Computed values

formula & symmetry & case & functional & remark & result \\
\hline
beta1-NiZn & P4/mmm, no. 123 & averaged over orientations, single crystal with fully diffuse surfaces & PBEsol + a Boltzmann size-effect model & not checked against measurements; its bulk resistivity comes from a calculation that missed its lab check & thin-film resistivity at 295 K and 5 nm thickness 13.9 micro-ohm cm; thin-film resistivity at 295 K and 10 nm thickness 9.22 micro-ohm cm; thin-film resistivity at 295 K and 20 nm thickness 6.65 micro-ohm cm; thin-film resistivity at 295 K and 50 nm thickness 4.98 micro-ohm cm \\
B1 TiC & - & averaged over orientations, single crystal with fully diffuse surfaces & r²SCAN + a Boltzmann size-effect model & not checked against measurements; its bulk resistivity comes from a calculation that missed its lab check & thin-film resistivity at 295 K and 5 nm thickness 33.0 micro-ohm cm; thin-film resistivity at 295 K and 10 nm thickness 23.0 micro-ohm cm; thin-film resistivity at 295 K and 20 nm thickness 17.3 micro-ohm cm; thin-film resistivity at 295 K and 50 nm thickness 13.7 micro-ohm cm \\
alpha-ThSi2-type LaSi2 & I41/amd & averaged over orientations, single crystal with fully diffuse surfaces & RPBE + a Boltzmann size-effect model & not checked against measurements; its bulk resistivity comes from a calculation that missed its lab check & thin-film resistivity at 295 K and 5 nm thickness 38.8 micro-ohm cm; thin-film resistivity at 295 K and 10 nm thickness 31.8 micro-ohm cm; thin-film resistivity at 295 K and 20 nm thickness 28.3 micro-ohm cm; thin-film resistivity at 295 K and 50 nm thickness 26.3 micro-ohm cm \\
Mn5Si3-type Ti$_5$Si$_3$ & - & (10-10) top surface, current in that plane and perpendicular to [0001], single crystal with fully diffuse surfaces & r²SCAN + a Boltzmann size-effect model & not checked against measurements; its bulk resistivity comes from a calculation that missed its lab check & thin-film resistivity at 295 K and 5 nm thickness 87.0 micro-ohm cm; thin-film resistivity at 295 K and 10 nm thickness 73.2 micro-ohm cm; thin-film resistivity at 295 K and 20 nm thickness 66.5 micro-ohm cm \\
trigonal NiCuSb$_2$ & P$\bar{3}$m1, no. 164 & (11-20) top surface, current along [0001], single crystal with fully diffuse surfaces & r²SCAN + a Boltzmann size-effect model & not checked against measurements; its bulk resistivity comes from a calculation that missed its lab check & thin-film resistivity at 295 K and 5 nm thickness 31.4 micro-ohm cm; thin-film resistivity at 295 K and 10 nm thickness 22.8 micro-ohm cm; thin-film resistivity at 295 K and 20 nm thickness 18.0 micro-ohm cm \\
orthorhombic CaAg & Cmcm, no. 63 & (101) top surface, current in that plane and perpendicular to [10-1], single crystal with fully diffuse surfaces & r²SCAN + a Boltzmann size-effect model & not checked against measurements; its bulk resistivity comes from a calculation that missed its lab check & thin-film resistivity at 295 K and 5 nm thickness 32.8 micro-ohm cm; thin-film resistivity at 295 K and 10 nm thickness 23.4 micro-ohm cm; thin-film resistivity at 295 K and 20 nm thickness 18.2 micro-ohm cm \\
orthorhombic LaPt & Cmcm, no. 63 & (101) top surface, current along [10-1], single crystal with fully diffuse surfaces & r²SCAN + a Boltzmann size-effect model & not checked against measurements; its bulk resistivity comes from a calculation that missed its lab check & thin-film resistivity at 295 K and 5 nm thickness 28.6 micro-ohm cm; thin-film resistivity at 295 K and 10 nm thickness 22.4 micro-ohm cm; thin-film resistivity at 295 K and 20 nm thickness 19.2 micro-ohm cm \\
tetragonal Au$_2$Be & I4/mmm, no. 139 & (101) top surface, current along [010], single crystal with fully diffuse surfaces & r²SCAN + a Boltzmann size-effect model & not checked against measurements; its bulk resistivity comes from a calculation that missed its lab check & thin-film resistivity at 295 K and 5 nm thickness 17.4 micro-ohm cm; thin-film resistivity at 295 K and 10 nm thickness 12.9 micro-ohm cm; thin-film resistivity at 295 K and 20 nm thickness 10.5 micro-ohm cm \\
MoPt2 & Immm & (111) top surface, current in that plane and perpendicular to [1-10], single crystal with fully diffuse surfaces & PBEsol + a Boltzmann size-effect model & not checked against measurements; its bulk resistivity comes from a calculation that missed its lab check; the lattice has imaginary phonons at 295 K in one or more functionals & thin-film resistivity at 295 K and 5 nm thickness 40.8 micro-ohm cm; thin-film resistivity at 295 K and 10 nm thickness 32.5 micro-ohm cm; thin-film resistivity at 295 K and 20 nm thickness 28.1 micro-ohm cm \\
D022-TiGa$_3$ & - & (101) top surface, current in that plane and perpendicular to [010], single crystal with fully diffuse surfaces & r²SCAN + a Boltzmann size-effect model & not checked against measurements; its bulk resistivity comes from a calculation that missed its lab check & thin-film resistivity at 295 K and 5 nm thickness 27.6 micro-ohm cm; thin-film resistivity at 295 K and 10 nm thickness 20.1 micro-ohm cm; thin-film resistivity at 295 K and 20 nm thickness 16.2 micro-ohm cm \\
rock-salt LuS & - & (110) top surface, current in that plane and perpendicular to [1-10], single crystal with fully diffuse surfaces & r²SCAN + a Boltzmann size-effect model & not checked against measurements; its bulk resistivity comes from a calculation that missed its lab check; the phonons aren't converged & thin-film resistivity at 295 K and 5 nm thickness 33.0 micro-ohm cm; thin-film resistivity at 295 K and 10 nm thickness 29.4 micro-ohm cm; thin-film resistivity at 295 K and 20 nm thickness 27.7 micro-ohm cm \\
tetragonal Mo$_3$B$_2$ & P4/mbm, no. 127 & averaged over orientations, single crystal with fully diffuse surfaces & r²SCAN + a Boltzmann size-effect model & not checked against measurements; its bulk resistivity comes from a calculation that missed its lab check & thin-film resistivity at 295 K and 5 nm thickness 30.7 micro-ohm cm; thin-film resistivity at 295 K and 10 nm thickness 26.1 micro-ohm cm; thin-film resistivity at 295 K and 20 nm thickness 23.8 micro-ohm cm; thin-film resistivity at 295 K and 50 nm thickness 22.5 micro-ohm cm \\
CrB-type HfAl & Cmcm, no. 63 & (100) top surface, current along [001], single crystal with fully diffuse surfaces & r²SCAN + a Boltzmann size-effect model & not checked against measurements; its bulk resistivity comes from a calculation that missed its lab check & thin-film resistivity at 295 K and 5 nm thickness 51.3 micro-ohm cm; thin-film resistivity at 295 K and 10 nm thickness 44.3 micro-ohm cm; thin-film resistivity at 295 K and 20 nm thickness 40.4 micro-ohm cm \\
L21 Cu$_2$HfAl & - & (001) top surface, current along [110], single crystal with fully diffuse surfaces & r²SCAN + a Boltzmann size-effect model & not checked against measurements; its bulk resistivity comes from a calculation that missed its lab check & thin-film resistivity at 295 K and 5 nm thickness 20.9 micro-ohm cm; thin-film resistivity at 295 K and 10 nm thickness 17.1 micro-ohm cm; thin-film resistivity at 295 K and 20 nm thickness 15.0 micro-ohm cm \\
D022 TaNi$_3$ & I4/mmm, no. 139 & averaged over orientations, single crystal with fully diffuse surfaces & RPBE + a Boltzmann size-effect model & not checked against measurements; its bulk resistivity comes from a calculation that missed its lab check & thin-film resistivity at 295 K and 5 nm thickness 24.2 micro-ohm cm; thin-film resistivity at 295 K and 10 nm thickness 17.7 micro-ohm cm; thin-film resistivity at 295 K and 20 nm thickness 14.1 micro-ohm cm; thin-film resistivity at 295 K and 50 nm thickness 11.9 micro-ohm cm \\
orthorhombic Mo$_2$CoB$_2$ & Immm, no. 71 & (101) top surface, current along [11-1], single crystal with fully diffuse surfaces & r²SCAN + a Boltzmann size-effect model & not checked against measurements; its bulk resistivity comes from a calculation that missed its lab check & thin-film resistivity at 295 K and 5 nm thickness 35.3 micro-ohm cm; thin-film resistivity at 295 K and 10 nm thickness 29.1 micro-ohm cm; thin-film resistivity at 295 K and 20 nm thickness 26.0 micro-ohm cm \\
δ′-Al$_3$Li & Pm$\bar{3}$m, no. 221 & averaged over orientations, single crystal with fully diffuse surfaces & r²SCAN + a Boltzmann size-effect model & not checked against measurements; its bulk resistivity comes from a calculation that missed its lab check & thin-film resistivity at 295 K and 5 nm thickness 11.9 micro-ohm cm; thin-film resistivity at 295 K and 10 nm thickness 8.46 micro-ohm cm; thin-film resistivity at 295 K and 20 nm thickness 6.54 micro-ohm cm; thin-film resistivity at 295 K and 50 nm thickness 5.32 micro-ohm cm \\
tetragonal Al$_4$Ca & I4/mmm, no. 139 & (111) top surface, current in that plane and perpendicular to [1-10], single crystal with fully diffuse surfaces & r²SCAN + a Boltzmann size-effect model & not checked against measurements; its bulk resistivity comes from a calculation that missed its lab check & thin-film resistivity at 295 K and 5 nm thickness 90.4 micro-ohm cm; thin-film resistivity at 295 K and 10 nm thickness 68.7 micro-ohm cm; thin-film resistivity at 295 K and 20 nm thickness 57.1 micro-ohm cm \\
CsCl-type MgRh & Pm-3m & averaged over orientations, single crystal with fully diffuse surfaces & r²SCAN + a Boltzmann size-effect model & not checked against measurements; its bulk resistivity comes from a calculation that missed its lab check & thin-film resistivity at 295 K and 5 nm thickness 11.2 micro-ohm cm; thin-film resistivity at 295 K and 10 nm thickness 7.91 micro-ohm cm; thin-film resistivity at 295 K and 20 nm thickness 6.07 micro-ohm cm; thin-film resistivity at 295 K and 50 nm thickness 4.91 micro-ohm cm \\
cubic Li$_2$PdGa & F$\bar{4}$3m, no. 216 & (001) top surface, current along [110], single crystal with fully diffuse surfaces & r²SCAN + a Boltzmann size-effect model & not checked against measurements; its bulk resistivity comes from a calculation that missed its lab check & thin-film resistivity at 295 K and 5 nm thickness 18.1 micro-ohm cm; thin-film resistivity at 295 K and 10 nm thickness 13.4 micro-ohm cm; thin-film resistivity at 295 K and 20 nm thickness 10.9 micro-ohm cm \\
Ta3AlC2 & P63/mmc & (0001) top surface, current along [11-20], single crystal with fully diffuse surfaces & r²SCAN + a Boltzmann size-effect model & not checked against measurements; its bulk resistivity comes from a calculation that missed its lab check & thin-film resistivity at 295 K and 5 nm thickness 65.6 micro-ohm cm; thin-film resistivity at 295 K and 10 nm thickness 47.6 micro-ohm cm; thin-film resistivity at 295 K and 20 nm thickness 36.7 micro-ohm cm \\
full-Heusler LiRhGa$_2$ & - & averaged over orientations, single crystal with fully diffuse surfaces & PBEsol + a Boltzmann size-effect model & not checked against measurements; its bulk resistivity comes from a calculation that missed its lab check & thin-film resistivity at 295 K and 5 nm thickness 23.7 micro-ohm cm; thin-film resistivity at 295 K and 10 nm thickness 19.7 micro-ohm cm; thin-film resistivity at 295 K and 20 nm thickness 17.8 micro-ohm cm; thin-film resistivity at 295 K and 50 nm thickness 16.7 micro-ohm cm \\
θ-CuGa2 & P4/mmm & (111) top surface, current along [1-10], single crystal with fully diffuse surfaces & r²SCAN + a Boltzmann size-effect model & not checked against measurements; its bulk resistivity comes from a calculation that missed its lab check & thin-film resistivity at 295 K and 5 nm thickness 17.1 micro-ohm cm; thin-film resistivity at 295 K and 10 nm thickness 11.9 micro-ohm cm; thin-film resistivity at 295 K and 20 nm thickness 9.09 micro-ohm cm \\
tetragonal Sc$_3$MgRu$_2$ & P4/mmm, no. 123 & averaged over orientations, single crystal with fully diffuse surfaces & r²SCAN + a Boltzmann size-effect model & not checked against measurements; its bulk resistivity comes from a calculation that missed its lab check & thin-film resistivity at 295 K and 5 nm thickness 25.0 micro-ohm cm; thin-film resistivity at 295 K and 10 nm thickness 18.4 micro-ohm cm; thin-film resistivity at 295 K and 20 nm thickness 15.0 micro-ohm cm; thin-film resistivity at 295 K and 50 nm thickness 13.0 micro-ohm cm \\
orthorhombic Ca$_2$MgPd$_2$ & Immm, no. 71 & (100) top surface, current in that plane and perpendicular to [010], single crystal with fully diffuse surfaces & r²SCAN + a Boltzmann size-effect model & not checked against measurements; its bulk resistivity comes from a calculation that missed its lab check & thin-film resistivity at 295 K and 5 nm thickness 17.2 micro-ohm cm; thin-film resistivity at 295 K and 10 nm thickness 13.3 micro-ohm cm; thin-film resistivity at 295 K and 20 nm thickness 11.1 micro-ohm cm \\
orthorhombic RuSb & Pnma, no. 62 & averaged over orientations, single crystal with fully diffuse surfaces & r²SCAN + spin-orbit coupling + a Boltzmann size-effect model & not checked against measurements; its bulk resistivity comes from a calculation that missed its lab check & thin-film resistivity at 295 K and 5 nm thickness 86.2 micro-ohm cm; thin-film resistivity at 295 K and 10 nm thickness 78.7 micro-ohm cm; thin-film resistivity at 295 K and 20 nm thickness 75.2 micro-ohm cm; thin-film resistivity at 295 K and 50 nm thickness 73.2 micro-ohm cm \\
cubic Li$_2$MgIn & Fm$\bar{3}$m, no. 225 & (001) top surface, current along [110], single crystal with fully diffuse surfaces & r²SCAN + a Boltzmann size-effect model & not checked against measurements; its bulk resistivity comes from a calculation that missed its lab check & thin-film resistivity at 295 K and 5 nm thickness 17.3 micro-ohm cm; thin-film resistivity at 295 K and 10 nm thickness 13.4 micro-ohm cm; thin-film resistivity at 295 K and 20 nm thickness 11.1 micro-ohm cm \\
Cu$_2$Cd Laves phase & P6$_3$/mmc, no. 194 & averaged over orientations, single crystal with fully diffuse surfaces & RPBE + a Boltzmann size-effect model & not checked against measurements; its bulk resistivity comes from a calculation that missed its lab check & thin-film resistivity at 295 K and 5 nm thickness 16.5 micro-ohm cm; thin-film resistivity at 295 K and 10 nm thickness 12.1 micro-ohm cm; thin-film resistivity at 295 K and 20 nm thickness 9.68 micro-ohm cm; thin-film resistivity at 295 K and 50 nm thickness 8.18 micro-ohm cm \\
β-LiPb & Pm-3m & (111) top surface, current along [10-1], single crystal with fully diffuse surfaces & PBEsol + a Boltzmann size-effect model & not checked against measurements; its bulk resistivity comes from a calculation that missed its lab check; the phonons aren't converged; the lattice has imaginary phonons at 295 K in one or more functionals & thin-film resistivity at 295 K and 5 nm thickness 25.7 micro-ohm cm; thin-film resistivity at 295 K and 10 nm thickness 18.6 micro-ohm cm; thin-film resistivity at 295 K and 20 nm thickness 15.3 micro-ohm cm \\
hexagonal Cu$_3$Sn & P6$_3$/mmc, no. 194 & averaged over orientations, single crystal with fully diffuse surfaces & RPBE + a Boltzmann size-effect model & not checked against measurements; its bulk resistivity comes from a calculation that missed its lab check & thin-film resistivity at 295 K and 5 nm thickness 18.3 micro-ohm cm; thin-film resistivity at 295 K and 10 nm thickness 13.6 micro-ohm cm; thin-film resistivity at 295 K and 20 nm thickness 11.0 micro-ohm cm; thin-film resistivity at 295 K and 50 nm thickness 9.44 micro-ohm cm \\
CsCl-type RuGa & - & (111) top surface, current along [10-1], single crystal with fully diffuse surfaces & r²SCAN + a Boltzmann size-effect model & not checked against measurements; its bulk resistivity comes from a calculation that missed its lab check & thin-film resistivity at 295 K and 5 nm thickness 16.6 micro-ohm cm; thin-film resistivity at 295 K and 10 nm thickness 13.4 micro-ohm cm; thin-film resistivity at 295 K and 20 nm thickness 11.7 micro-ohm cm \\
tetragonal CaNiN & P4$_2$/mmc, no. 131 & (001) top surface, current in that plane and perpendicular to [100], single crystal with fully diffuse surfaces & r²SCAN + a Boltzmann size-effect model & not checked against measurements; its bulk resistivity comes from a calculation that missed its lab check & thin-film resistivity at 295 K and 5 nm thickness 3.61 micro-ohm cm; thin-film resistivity at 295 K and 10 nm thickness 3.18 micro-ohm cm; thin-film resistivity at 295 K and 20 nm thickness 2.94 micro-ohm cm \\